{"compound": "α-cristobalite SiO2(101) surface with 4.9 Cl atoms per nm²", "system": "reaction RuO4 → RuO4 (which only trades O with the surface, and is left with no bond to it), surface cell area 1.63 nm²", "method": "rev-vdW-DF2//r²SCAN+rVV10", "remark": "not checked against measurements; a product has no bond to the surface, and might desorb; other bonds change too", "reaction energy (from the separated reactants to the adsorbed products) [eV]": -0.25}
{"compound": "Mo(110) surface covered by half a monolayer of oxygen on triply coordinated sites in a (2×1) pattern", "system": "reaction HfCl4 → HfCl3* + Cl* at a full inhibitor layer of (dimethylamino)trimethylsilane (bound by SiMe3(NMe2) → SiC3H9* + C2H6N*; 1.1 per nm²), less one molecule per cell,, surface cell area 1.82 nm²", "method": "r²SCAN+rVV10", "remark": "not checked against measurements", "reaction energy (from the separated reactants to the adsorbed products) [eV]": -2.87}
{"compound": "amorphous HfO2 surface with an OH density of 6.7 nm⁻²", "system": "reaction [C6H6N]* + ZrCl4 → Cl* + [C6H6N]ZrCl3 at a full inhibitor layer of aniline (bound by aniline + OH* → C6H6N* + H2O; 4.2 per nm²), less one molecule per cell,, surface cell area 1.19 nm²", "method": "HSE06-D3(BJ)//r²SCAN+rVV10", "remark": "not checked against measurements; one patch of a glass that a learned potential made", "reaction energy (from the separated reactants to the separated products) [eV]": 0.23}
{"compound": "amorphous TiO2 with 4.1 OH per nm², carrying the product of O-H* + Ru(cymene)(chd) → O-Ru(cymene)(chd·H)*", "system": "reaction Ru(cymene)(chd·H)* + H2 → Ru(chd·H)(H2)* + cymene (with the co-reactant's H-H bond parted), 1.46 nm² cell", "method": "ωB97M-V//r²SCAN+rVV10", "remark": "not checked against measurements; one patch of a glass that a learned potential made", "reaction energy (from the separated reactants to the adsorbed products) [eV]": 0.58, "reaction energy (from the separated reactants to the separated products) [eV]": 1.61, "desorption energy of the gaseous product [eV]": 1.03}
{"compound": "clean TiN(100)", "system": "reaction 2 PC6H6O3* → PC6H6O2* + PC6H5O3* + HO* at a full inhibitor layer of phenylphosphonic acid (bound by PhPO3H2 → PC6H6O3* + ½ H2; 4.5 per nm²), surface cell area 1.78 nm²", "method": "optB88-vdW//r²SCAN+rVV10", "remark": "r2SCAN+rVV10 missed its lab check on layers' densities and losses; other bonds change too; the products may lie far above their lowest places", "reaction energy (to the adsorbed products) [eV]": 1.26}
{"compound": "amorphous RuO2 film on Ru(0001) bearing 3.8 OH/nm² (model of the native oxide on Ru)", "system": "reaction [C4H9S]* + Ru(EtCp)2 → EtCp* + [C4H9S]Ru(EtCp) (Ru(EtCp)2 = bis(ethylcyclopentadienyl)ruthenium) at a full inhibitor layer of butanethiol (bound by BuSH + OH* → C4H9S* + H2O; 3.8 per nm²), surface cell area 1.57 nm²", "method": "optB88-vdW//r²SCAN+rVV10", "remark": "not checked against measurements; its electronic state is in doubt; one patch of a glass that a learned potential made", "reaction energy (from the separated reactants to the separated products) [eV]": 3.30}
{"compound": "bare (110) face of copper", "system": "reaction [C6H6N]* + MoO2Cl2 → Cl* + [C6H6N]MoO2Cl at a full inhibitor layer of aniline (bound by aniline → C6H6N* + ½ H2; 3.7 per nm²), surface cell area 1.08 nm²", "method": "rev-vdW-DF2//r²SCAN+rVV10", "remark": "not checked against measurements", "reaction energy (from the separated reactants to the separated products) [eV]": -0.27}
{"compound": "bare (111) face of iridium", "system": "reaction Ru(EtCp)2 → Ru(EtCp)* + EtCp* (Ru(EtCp)2 = bis(ethylcyclopentadienyl)ruthenium) at a full inhibitor layer of (dimethylamino)trimethylsilane (bound by SiMe3(NMe2) → SiC5H14N* + ½ H2; 1.9 per nm²), surface cell area 1.59 nm²", "method": "r²SCAN+rVV10", "remark": "not checked against measurements; the inhibitors move aside, over an unknown barrier", "reaction energy (from the separated reactants to the adsorbed products) [eV]": 1.46}
{"compound": "β-Si3N4(0001) with 6.0 Cl and 6.0 NH per nm²", "system": "reaction Cl* + MoF6 → F* + MoF5Cl, 1.50 nm² cell", "method": "HSE06-D3(BJ)//r²SCAN+rVV10", "remark": "not checked against measurements", "reaction energy (from the separated reactants to the adsorbed products) [eV]": -0.67, "reaction energy (from the separated reactants to the separated products) [eV]": -0.26, "desorption energy of the gaseous product [eV]": 0.41}
{"compound": "(0001) surface of wurtzite CoO bearing 5.7 bridging OH groups per square nanometre, representing cobalt native oxide", "system": "reaction Ru(tmm)(CO)3 → C7H5O3Ru* + H* (by C-H scission, and then H2O leaves to the gas; Ru(tmm)(CO)3 = tricarbonyl(trimethylenemethane)ruthenium) at a full inhibitor layer of butylphosphonic acid (bound by BuPO3H2 → PC4H10O3* + H*; 2.8 per nm²), less one molecule per cell,, surface cell area 1.40 nm²", "method": "r²SCAN+rVV10", "remark": "not checked against measurements", "reaction energy (from the separated reactants to the adsorbed products) [eV]": -0.07, "reaction energy (from the separated reactants to the separated products) [eV]": 0.70}
{"compound": "bare (110) face of tungsten", "system": "reaction [C5H4N]* + Mo(cht)(CO)3 → [C5H4N]Mo(cht)(CO)2* + CO (Mo(cht)(CO)3 = tricarbonyl(cycloheptatriene)molybdenum) at a full inhibitor layer of pyridine (bound by pyridine → C5H4N* + ½ H2; 4.7 per nm²), surface cell area 1.48 nm²", "method": "r²SCAN+rVV10", "remark": "not checked against measurements; a spectator ligand has slipped on or left its metal", "reaction energy (from the separated reactants to the adsorbed products) [eV]": 1.61, "reaction energy (from the separated reactants to the separated products) [eV]": 1.74}
{"compound": "amorphous InGaZnO4 surface with an OH density of 6.9 nm⁻²", "system": "reaction O-H* + MoF6 → O-MoF5* + HF (with that O pulled off the surface in the product's settled form), surface cell area 1.16 nm²", "method": "optB88-vdW//r²SCAN+rVV10", "remark": "not checked against measurements; one patch of a glass that a learned potential made; the slab has a lower form", "reaction energy (from the separated reactants to the separated products, with the surface annealed) [eV]": -0.91}
{"compound": "amorphous MoO3 with 4.1 OH/nm² (model of the native oxide on Mo)", "system": "reaction [C6H6N]* + Ru(tmm)(CO)3 → [C6H6N]Ru(tmm)(CO)2* + CO (Ru(tmm)(CO)3 = tricarbonyl(trimethylenemethane)ruthenium) at a full inhibitor layer of aniline (bound by aniline + OH* → C6H6N* + H2O; 2.7 per nm²), less one molecule per cell,, surface cell area 1.46 nm²", "method": "r²SCAN+rVV10", "remark": "not checked against measurements; one patch of a glass that a learned potential made", "reaction energy (from the separated reactants to the adsorbed products) [eV]": 0.67, "reaction energy (from the separated reactants to the separated products) [eV]": 0.91}
{"compound": "bare (0001) face of ruthenium", "system": "reaction C8H18O3P* + H2O → OctPO3H2 + OH* at a full inhibitor layer of octylphosphonic acid (bound by OctPO3H2 → PC8H18O3* + ½ H2; 5.7 per nm²), surface cell area 1.57 nm²", "method": "optB88-vdW//r²SCAN+rVV10", "remark": "r2SCAN+rVV10 missed its lab check on layers' densities and losses; other bonds change too", "reaction energy (from the separated reactants to the separated products) [eV]": 2.22}
{"compound": "hydroxylated rutile SnO2(110), with 4.7 terminal OH and 4.7 bridging OH per nm²", "system": "reaction O-H* + HfCp(NMe2)3 → O-Hf(C5H5)(NMe2)2* + HNMe2 (HfCp(NMe2)3 = (cyclopentadienyl)tris(dimethylamido)hafnium), surface cell area 1.29 nm²", "method": "HSE06-D3(BJ)//r²SCAN+rVV10", "remark": "not checked against measurements; sensitive to the slab's thickness", "reaction energy (from the separated reactants to the adsorbed products) [eV]": -1.53, "reaction energy (from the separated reactants to the separated products) [eV]": -1.27, "reaction energy (from the separated reactants to the separated products, with the surface annealed) [eV]": -1.36, "desorption energy of the gaseous product [eV]": 0.27}
{"compound": "Si(100) (2×1) reconstructed surface with every dimer atom capped by one Cl", "system": "reaction MoCl5 → MoCl4(Cl)* + Cl* (in which the surface's Si-Cl bond parts, with what it took from the surface in brackets), surface cell area 1.18 nm²", "method": "optB88-vdW//r²SCAN+rVV10", "remark": "not checked against measurements", "reaction energy (from the separated reactants to the adsorbed products) [eV]": -0.46}
{"compound": "hydroxylated m-ZrO2(-111) slab carrying 4.5 bridging OH per nm²", "system": "reaction O-H* + Zr(NMe2)4 → O-Zr(NMe2)3* + HNMe2 (Zr(NMe2)4 = tetrakis(dimethylamido)zirconium) at a full inhibitor layer of butanethiol (bound by BuSH + OH* → C4H9S* + H2O; 3.0 per nm²), less one molecule per cell,, surface cell area 1.33 nm²", "method": "r²SCAN+rVV10", "remark": "not checked against measurements; other bonds change too", "reaction energy (from the separated reactants to the adsorbed products) [eV]": -1.49, "reaction energy (from the separated reactants to the separated products) [eV]": -0.77}
{"compound": "bare (110) face of tantalum", "system": "reaction SiMe3(NMe2) → C5H14NSi* + H* (by C-H scission; SiMe3(NMe2) = (dimethylamino)trimethylsilane), surface cell area 1.23 nm²", "method": "rev-vdW-DF2//r²SCAN+rVV10", "remark": "not checked against measurements", "reaction energy (from the separated reactants to the adsorbed products, with the surface annealed) [eV]": -2.35}
{"compound": "bare Co(0001)", "system": "reaction HfCp2Cl2 → Hf(C5H5)2Cl* + Cl* (HfCp2Cl2 = dichlorobis(cyclopentadienyl)hafnium), 0.84 nm² cell", "method": "r²SCAN+rVV10", "remark": "not checked against measurements", "reaction energy (from the separated reactants to the adsorbed products, with the surface annealed) [eV]": -2.00}
{"compound": "4H-SiC(0001) surface with each outermost Si atom capped by a single H", "system": "reaction Si-H* + Hf(MeCp)2Me(OMe) → Si-Me* + HfH(MeCp)2(OMe) (Hf(MeCp)2Me(OMe) = methoxo(methyl)bis(methylcyclopentadienyl)hafnium), surface cell area 0.98 nm²", "method": "HSE06-D3(BJ)//r²SCAN+rVV10", "remark": "not checked against measurements; on the hexagonally stacked one of this polytype's two terraces", "reaction energy (from the separated reactants to the adsorbed products) [eV]": -1.26, "reaction energy (from the separated reactants to the separated products) [eV]": -0.36, "desorption energy of the gaseous product [eV]": 0.90}
{"compound": "hydroxylated h-La2O3(0001) with 10.0 OH nm⁻²", "system": "reaction [C6H6N]* + HfCl4 → Cl* + [C6H6N]HfCl3 at a full inhibitor layer of aniline (bound by aniline + OH* → C6H6N* + H2O; 3.3 per nm²), surface cell area 1.20 nm²", "method": "HSE06-D3(BJ)//r²SCAN+rVV10", "remark": "not checked against measurements; in the adsorbed product the ligand only bridges to the surface; other bonds change too; the slab has a lower form; the surface has many forms, and lower ones may exist", "reaction energy (from the separated reactants to the adsorbed products) [eV]": -1.46}
{"compound": "Si0.5Ge0.5(100) terminated with OH on the Si atom and H on the Ge atom of every dimer, on alternate sides of the row", "system": "reaction Ge-H* + MoO2Cl2 → Ge-(MoO2Cl2·H)*, surface cell area 1.22 nm²", "method": "HSE06-D3(BJ)//r²SCAN+rVV10", "remark": "not checked against measurements; one random arrangement of the alloy", "reaction energy (from the separated reactants to the adsorbed products) [eV]": -0.86}
{"compound": "amorphous Ta2O5 with 4.7 OH per nm², carrying the product of O-H* + Ru(cymene)(chd) → O-Ru(cymene)(chd·H)*", "system": "reaction Ru(cymene)(chd·H)* + H2 → RuH(cymene)* + chd·H2, 1.27 nm² cell", "method": "HSE06-D3(BJ)//r²SCAN+rVV10", "remark": "not checked against measurements; one patch of a glass that a learned potential made; other bonds change too; the slab has a lower form", "reaction energy (from the separated reactants to the adsorbed products) [eV]": 0.24, "reaction energy (from the separated reactants to the separated products) [eV]": 0.45, "desorption energy of the gaseous product [eV]": 0.21}
{"compound": "Cu2O(100) with 5.6 bridging OH per nm² (a model of copper's native oxide), carrying the product of O-H* + CoCp2 → O-Co(C5H5)* + CpH", "system": "reaction Co(C5H5)* + H2 → CoH* + CpH, surface cell area 1.43 nm²", "method": "rev-vdW-DF2//r²SCAN+rVV10", "remark": "not checked against measurements; its electronic state is in doubt; the precursor's own reaction is doubtful", "reaction energy (from the separated reactants to the separated products) [eV]": 1.59, "desorption energy of the gaseous product [eV]": 1.89}
{"compound": "clean TiC(100)", "system": "reaction Hf(NMe2)4 → Hf(NMe2)3* + NMe2* (Hf(NMe2)4 = tetrakis(dimethylamido)hafnium), surface cell area 1.21 nm²", "method": "r²SCAN+rVV10", "remark": "not checked against measurements", "reaction energy (from the separated reactants to the adsorbed products, with the surface annealed) [eV]": -2.32}